compound  space group  system  theory  net spin moment [μ_B/atom]
LiUN2  I41/amd  (001) surface, 11.0 Å film  PBEsol+D3(BJ)  0.25
MnPdP  P4/nmm  (100) surface, 3.6 Å film  HSE06  1.33